compound  space group  case  method  remark  relaxation volume in charge state -1 with the Fermi level at the valence band maximum [Å³]  charge-state -1 relaxation volume, Fermi level pinned to the conduction band edge [Å³]
monoclinic hafnium oxide  P21/c, no. 14  C replacing O complexed with Ca replacing Hf, lowest formation energy configuration for each q  DD-r2SCAN  not checked against measurements  11.8  10.6